Simulation summary

We ran r2SCAN+rVV10 with HSE06 band edges on the As2Te3(100) (C2/m)/CaF2(111) (Fm-3m) heterojunction and found that its valence offset (film less substrate) is 4.78 eV and its conduction offset (film less substrate) is -4.05 eV.
We ran r2SCAN+rVV10 with HSE06 band edges on the YVO4(110) (I41/amd)/ScN(100) (Fm-3m) heterojunction and found that its valence offset (film less substrate) is -3.97 eV and its conduction offset (film less substrate) is -0.44 eV.
When the WS2(0001) (P63/mmc)/SrMg2Sb2(0001) (P-3m1) heterojunction is calculated with r2SCAN+rVV10 with HSE06 band edges, the valence offset (film less substrate) is -1.21 eV and the conduction offset (film less substrate) is -1.00 eV.
When the CaGe2O5(010) (P-1)/MgSe(100) (Fm-3m) heterojunction is calculated with r2SCAN+rVV10 with HSE06 band edges, the valence offset (film less substrate) is -3.44 eV and the conduction offset (film less substrate) is -1.30 eV.
We ran r2SCAN+rVV10 with HSE06 band edges on the ZnTe(110) (F-43m)/InAs(110) (F-43m) heterojunction, coincidence cell 2 (remark: this method missed its lab check) and found that its valence offset (film less substrate) is -0.20 eV and its conduction offset (film less substrate) is 1.55 eV.
We ran r2SCAN+rVV10 with HSE06 band edges on Cmcm SnSe(010) on R-3m KLaS2(10-14) and found that its valence offset (film less substrate) is 1.86 eV and its conduction offset (film less substrate) is -1.09 eV.
We ran r2SCAN+rVV10 with HSE06 band edges on the Ba2MgWO6(110) (Fm-3m)/ZnSe(110) (F-43m) heterojunction and found that its valence offset (film less substrate) is -2.04 eV and its conduction offset (film less substrate) is -0.09 eV.
When the AgCu2PS4(010) (Pmn21)/Sr3Ti2O7(001) (I4/mmm) heterojunction is calculated with r2SCAN+rVV10 with HSE06 band edges, the valence offset (film less substrate) is 0.21 eV and the conduction offset (film less substrate) is -0.75 eV.